Calculations on the complex formed by a scandium-on-zirconium substitution and a gallium-on-zirconium substitution in monoclinic zirconium(IV) oxide (No. 14) (charge -1, spin 1/2, about C1 symmetry, nucleus: Zr with 7 O at 2.05 to 2.27 Å, 3.68 Å from the atom with the most spin) with DD-PBE0 on HSE06 geometries (remark: this charge is never the stable one) yield a ⁹¹Zr nuclear quadrupole coupling constant (NQCC) of -24.5 MHz and a net spin within the atom's Voronoi cell of -0.001 electrons.